Computed values

Formula	Space group	Case	Method	Remark	Equilibrium activation energy for diffusion by the Al vacancy mechanism, relative to its most stable site (Nb-rich limit) [eV]	Q (V_Al mechanism, equilibrium, Al-rich, from the most stable site) [eV]
tetragonal niobium trialuminide	I4/mmm, No. 139	gold impurity atoms dissolved, chemical-potential range limited by precipitation of the pure elements or by vacancies forming spontaneously, without other compounds as competing phases	r2SCAN	this method missed its lab check	3.59	4.34